First-principles data

- CsPt (P63/mmc): DFT-r2SCAN mass per unit volume 7.34 g/cc, signed distance to the hull of all other phases (positive above) 123 meV per atom, N(EF) 0.59 per eV per atom
- Ag1 Cd2 Ga1 S4 (I-42m): DFT-r2SCAN mass per unit volume 4.71 g/cc, signed distance to the hull of all other phases (positive above) 1 meV per atom, cohesive energy of the solid 3.17 eV atom⁻¹; vs experiment: Ag1 Cd2 Ga1 S4 (orthorhombic): density = 4.726 g/cm³ (X-ray density from lattice parameters)
- Ti4NbSiSb2 (I4/mcm): DFT-r2SCAN mass per unit volume 6.59 g/cc, signed distance to the hull of all other phases (positive above) 24 meV per atom, cohesive energy of the solid 5.00 eV atom⁻¹, N(EF) 0.77 per eV per atom
- La1 Na1 Sn1 (P6_3/mmc): DFT-r2SCAN mass per unit volume 5.07 g/cc, signed distance to the hull of all other phases (positive above) -43 meV per atom, cohesive energy of the solid 3.43 eV atom⁻¹, N(EF) 0.09 per eV per atom
- Au3 Co2 Hf3 (P4/mmm): DFT-r2SCAN mass per unit volume 14.95 g/cc, signed distance to the hull of all other phases (positive above) 123 meV per atom, cohesive energy of the solid 5.22 eV atom⁻¹, N(EF) 0.50 per eV per atom
- La3InBr3 (Pm-3m): r²SCAN+rVV10 mass per unit volume 5.30 g/cc, signed distance to the hull of all other phases (positive above) 21 meV per atom, cohesive energy of the solid 4.37 eV atom⁻¹, N(EF) 0.24 per eV per atom
- wurtzite beryllium sulphide (P6_3mc): DFT-r2SCAN mass per unit volume 2.35 g/cc, cohesive energy of the solid 4.58 eV atom⁻¹; vs experiment: BeS (F-43m): cohesive energy = 199.7 kcal/mol; BeS (ZnS type, F-43m): density = 2.36 g/cm³
- hatchite (TlAgPbAs2S5): DFT-r2SCAN mass per unit volume 5.55 g/cc, signed distance to the hull of all other phases (positive above) -7 meV per atom, cohesive energy of the solid 3.16 eV atom⁻¹; vs experiment: density = 5.8 g/cm³ (hatchite, calculated from X-ray cell)
- SmGeO (R-3m): DFT-r2SCAN mass per unit volume 7.01 g/cc, signed distance to the hull of all other phases (positive above) -49 meV per atom
- Na1 Nd4 Se5 (I4/m): DFT-r2SCAN mass per unit volume 6.23 g/cc, signed distance to the hull of all other phases (positive above) 2 meV per atom, N(EF) 0.32 per eV per atom
- Ge2 Na4 Te5 (P-1): r²SCAN+rVV10 mass per unit volume 4.33 g/cc, signed distance to the hull of all other phases (positive above) -25 meV per atom, cohesive energy of the solid 2.99 eV atom⁻¹
- Ca3 Fe3 N5 (P1): DFT-r2SCAN mass per unit volume 4.14 g/cc, signed distance to the hull of all other phases (positive above) 64 meV per atom, cohesive energy of the solid 4.68 eV atom⁻¹